Simulation summary

first transition state (TS1) in the aqueous reaction of H2O with Si(OSiH₃)₂(OH)-OSiH₃ (SiO₂ model cluster, Si-O bond cleavage), 3 further explicit waters, in pure water, associative path; at this point: Si-O forms
functional: B3LYP-D4/C-PCM
distance between the central Si and the leaving O: 1.687 Å
magnitude of the imaginary vibrational frequency: 90 cm^-1
bond-forming Si–O distance: 2.258 Å
angle θ between the incipient bond and the bond to the leaving group (LG): 176 degrees

second transition state in the aqueous cleavage of the Si-O bond of Si(CH3)3-OH (a cluster model of a low-k organosilicate) by F⁻, 3 further explicit waters, etchant at 1 mol/L, associative path; at this point: Si-O breaks
functional: B3LYP-D4/C-PCM
distance between the central Si and the leaving O: 2.817 Å
magnitude of the imaginary vibrational frequency: 88 cm^-1

intermediate in the aqueous cleavage of the Si-O bond of Si(OH)-O at a corner of the cage Si4O6, whose other corners bear H (a cluster model of SiO2) by F⁻, 3 further explicit waters, etchant at 1 mol/L, associative path; at this point: adduct
functional: B3LYP-D4/C-PCM
distance between the central Si and the leaving O: 1.711 Å
length of the new Si-F bond: 1.692 Å
new bond–leaving group bond angle: 91 degrees

first intermediate in the aqueous cleavage of the Si-O bond of SiH(OH)2-OSiH3 (a cluster model of hydrogen silsesquioxane) by HF with H3O⁺, 3 further explicit waters, etchant at 1 mol/L, its parts already together, associative path; at this point: adduct
functional: B3LYP-D4/C-PCM
distance between the central Si and the leaving O: 1.783 Å
length of the new Si-F bond: 1.734 Å
new bond–leaving group bond angle: 177 degrees

second intermediate in the aqueous cleavage of the Si-O bond of Si(OH)2F-OSiH3 (a cluster model of SiO2) by water (helped by H3PO4), 3 further explicit waters, etchant at 1 mol/L, associative path; at this point: adduct
functional: B3LYP-D4/C-PCM
distance between the central Si and the leaving O: 1.758 Å

the first transition state in the aqueous cleavage of the Si-O bond of Si(OSiH3)2(CH3)-OSiH3 (a cluster model of a low-k organosilicate) by HF with H3PO4, 3 further explicit waters, etchant at 1 mol/L, its parts already together, associative path; at this point: Si-F forms and H transfer
functional: B3LYP-D4/C-PCM
distance between the central Si and the leaving O: 1.713 Å
magnitude of the imaginary vibrational frequency: 120 cm^-1
bond-forming Si–F distance: 2.247 Å
angle θ between the incipient bond and the bond to the leaving group (LG): 175 degrees

TS2 structure for aqueous-phase Si–O scission of Si(OSiH₃)₂F-OSiH₃ (a molecular model of SiO₂) by the HF₂⁻ anion, 3 further explicit waters, etchant at 1 mol/L, associative path; at this point: Si-F forms and 3 H transfers
functional: B3LYP-D4/C-PCM
distance between the central Si and the leaving O: 1.739 Å
magnitude of the imaginary vibrational frequency: 197 cm^-1
bond-forming Si–F distance: 2.145 Å
angle θ between the incipient bond and the bond to the leaving group (LG): 84 degrees

the first transition state in the aqueous cleavage of the Si-O bond of Si(OH)3-OSi(OH)3 (a cluster model of SiO2) by HF with HCl, 3 further explicit waters, etchant at 1 mol/L, its parts already together, associative path; at this point: Si-F forms and H transfer
functional: B3LYP-D4/C-PCM
distance between the central Si and the leaving O: 1.627 Å
magnitude of the imaginary vibrational frequency: 208 cm^-1
bond-forming Si–F distance: 2.118 Å
angle θ between the incipient bond and the bond to the leaving group (LG): 84 degrees

first transition state in the aqueous cleavage of the Si-O bond of Si(OH)F2-OH by acid hydrolysis with H3O⁺, 3 further explicit waters, etchant at 1 mol/L, associative path; at this point: Si-O forms
functional: B3LYP-D4/C-PCM
distance between the central Si and the leaving O: 1.641 Å
magnitude of the imaginary vibrational frequency: 57 cm^-1
bond-forming Si–O distance: 2.403 Å
angle θ between the incipient bond and the bond to the leaving group (LG): 81 degrees

Si(OSiH₃)₂F-OSiH₃ (SiO₂ cluster model) + F⁻ at TS1 of aqueous Si-O bond cleavage, 3 further explicit waters, etchant at 1 mol/L, associative path; at this point: Si-F forms
functional: B3LYP-D4/C-PCM
distance between the central Si and the leaving O: 1.621 Å
magnitude of the imaginary vibrational frequency: 97 cm^-1
bond-forming Si–F distance: 2.350 Å
angle θ between the incipient bond and the bond to the leaving group (LG): 79 degrees

first transition state in the aqueous cleavage of the Si-O bond of Si(CH3)(OH)2-OSiH3 (a cluster model of a low-k organosilicate) by OH⁻, 3 further explicit waters, etchant at 1 mol/L, associative path; at this point: Si-O forms
functional: B3LYP-D4/C-PCM
distance between the central Si and the leaving O: 1.698 Å
magnitude of the imaginary vibrational frequency: 172 cm^-1
bond-forming Si–O distance: 2.329 Å
angle θ between the incipient bond and the bond to the leaving group (LG): 174 degrees

the first intermediate in the aqueous cleavage of the Si-O bond of Si(CH=CH2)(OH)2-OSiH3 (a cluster model of a low-k film or a silane's monolayer) by HF with H3O⁺, 3 further explicit waters, etchant at 1 mol/L, its parts already together, associative path; at this point: adduct
functional: B3LYP-D4/C-PCM
distance between the central Si and the leaving O: 1.784 Å
length of the new Si-F bond: 1.741 Å
new bond–leaving group bond angle: 172 degrees